DFT results

| compound | case | method | remark | result |
|---|---|---|---|---|
| Ru (0001), bare | reaction RuO4 → RuO3* + O* at a full inhibitor layer of trimethoxy(propyl)silane (bound by Si(nPr)(OMe)3 → SiC6H15O3* + ½ H2; 1.9 per nm²), 1.57 nm² supercell | optB88-vdW//r²SCAN+rVV10 | not checked against measurements; a structure isn't fully relaxed; from a constrained structure, not a true saddle; its electronic state is in doubt | ETS relative to the separated reactants -4.27 eV; TS energy on the inhibited surface relative to that on the uninhibited surface, each at its best site 0.29 eV |
| amorphous HfO2 with 6.7 OH per nm² | reaction Hf(NMe2)4 → HfC8H24N4(H)* (in which the surface's O-H bond parts, with what it took from the surface in brackets; Hf(NMe2)4 = tetrakis(dimethylamido)hafnium) at a full inhibitor layer of trimethoxy(phenyl)silane (bound by SiPh(OMe)3 + H* → SiC8H11O2* + CH4O; 2.5 per nm²), less one molecule per cell,, 1.19 nm² cell | HSE06-D3(BJ)//r²SCAN+rVV10 | not checked against measurements; one patch of a glass that a learned potential made; the reference layer relaxed to a lower form | ETS relative to the separated reactants -0.44 eV; activation energy Ea referenced to the adsorbed state 0.61 eV; TS energy on the inhibited surface relative to that on the uninhibited surface, each at its best site 2.04 eV |
| non-crystalline SiO2 with 4.1 surface OH groups per square nanometer | reaction O-[C4H12NSi]* + Ru(dmpd)2 → O-Ru(dmpd)* + [C4H12NSi]dmpd (Ru(dmpd)2 = bis(2,4-dimethylpentadienyl)ruthenium) at a full inhibitor layer of bis(dimethylamino)dimethylsilane (bound by SiMe2(NMe2)2 + H* → SiC4H12N* + C2H7N; 2.1 per nm²), 1.45 nm² supercell | HSE06-D3(BJ)//r²SCAN+rVV10 | not checked against measurements; a higher saddle may lie on the way; a spectator ligand has slipped on or left its metal; one patch of a glass that a learned potential made; the slab has a lower form | ETS relative to the separated reactants 4.04 eV; activation energy Ea referenced to the adsorbed state 4.96 eV |
| NH2/NH-terminated amorphous Si3N4 (4.3 NH2/nm², 4.3 NH/nm²) | reaction N-H* + SiH2I2 → N-SiH2I* + HI, 1.16 nm² supercell | optB88-vdW//r²SCAN+rVV10 | r2SCAN+rVV10 missed its lab check on barriers; its edge-sharing tetrahedra may be unusually reactive; one patch of a glass that a learned potential made; the slab has a lower form | ETS relative to the separated reactants -0.66 eV |
| non-crystalline Al2O3 with 7.2 surface OH groups per square nanometer | reaction [C4H9O3P]H* + Mo(NtBu)2(NMe2)2 → [C4H9O3P]Mo(NtBu)2(NMe2)* + HNMe2 (Mo(NtBu)2(NMe2)2 = bis(tert-butylimido)bis(dimethylamido)molybdenum) at a full inhibitor layer of butylphosphonic acid (bound by BuPO3H2 + OH* → PC4H10O3* + H2O; 5.4 per nm²), 1.11 nm² supercell | r²SCAN+rVV10 | not checked against measurements; one patch of a glass that a learned potential made; the reference layer relaxed to a lower form; the slab has a lower form | ETS relative to the separated reactants 0.38 eV |
| Mo (110), bare | reaction [C4H9O3P]H* + Ru(EtCp)2 → [C4H9O3P]Ru(EtCp)* + EtCpH (Ru(EtCp)2 = bis(ethylcyclopentadienyl)ruthenium) at a full inhibitor layer of butylphosphonic acid (bound by BuPO3H2 → PC4H10O3* + ½ H2; 5.9 per nm²), 1.54 nm² supercell | optB88-vdW//r²SCAN+rVV10 | not checked against measurements; a structure isn't fully relaxed; from a constrained structure, not a true saddle | ETS relative to the separated reactants 7.38 eV; activation energy Ea referenced to the adsorbed state 8.07 eV |
| Si27C18O45H54 model of organosilicate glass (SiCOH) with a methyl-to-silicon ratio of 2:3 | reaction Si-CH3 + H2 → Si-H + CH4 of one molecule with one Si-CH3 bond, one bond chosen as representative, 1.83 Å long, coordination 3 O + 1 C at the attacked Si and 3 H + 1 Si at the leaving C, angles to the bond at that C 109°, 111°, 112° | r²SCAN+rVV10 | barely checked against measurements; the glass is a bond-switching model; other bonds change too; probably about 0.2 eV too low, to judge by coupled cluster on molecules | transition-state energy relative to the gas-phase molecule and pristine glass 2.97 eV; activation energy relative to the molecule's lowest-energy state next to the bond 3.01 eV |
| W (110), bare | reaction HfCp(NMe2)3 → Hf(C5H5)(NMe2)2* + NMe2* (HfCp(NMe2)3 = (cyclopentadienyl)tris(dimethylamido)hafnium) at a full inhibitor layer of acetylacetone (enol) (bound by Hacac → C5H7O2* + ½ H2; 2.7 per nm²), 1.48 nm² supercell | optB88-vdW//r²SCAN+rVV10 | not checked against measurements; from a constrained structure, not a true saddle | ETS relative to the separated reactants 5.14 eV; activation energy Ea referenced to the adsorbed state 6.12 eV; TS energy on the inhibited surface relative to that on the uninhibited surface, each at its best site 7.38 eV |
| Cu (111), bare | reaction HfCp(NMe2)3 → C11H22HfN3* + H* (by C-H scission; HfCp(NMe2)3 = (cyclopentadienyl)tris(dimethylamido)hafnium) at a full inhibitor layer of butyl(dimethylamino)dimethylsilane (bound by SiMe2(nBu)(NMe2) → SiC8H20N* + ½ H2; 1.3 per nm²), 1.48 nm² supercell | r²SCAN+rVV10 | not checked against measurements | ETS relative to the separated reactants 0.32 eV; activation energy Ea referenced to the adsorbed state 1.26 eV; TS energy on the inhibited surface relative to that on the uninhibited surface, each at its best site 0.97 eV |
| bare TiN(100) slab | reaction Mo(PhEt)2 → Mo(PhEt)* + PhEt* (Mo(PhEt)2 = bis(ethylbenzene)molybdenum) at a full inhibitor layer of ethanol (bound by EtOH → C2H5O* + ½ H2; 6.7 per nm²), 1.78 nm² supercell | optB88-vdW//r²SCAN+rVV10 | not checked against measurements; a structure isn't fully relaxed; a surface atom is drawn up, over an unknown barrier; from a constrained structure, not a true saddle | ETS relative to the separated reactants 7.42 eV; TS energy on the inhibited surface relative to that on the uninhibited surface, each at its best site 7.58 eV |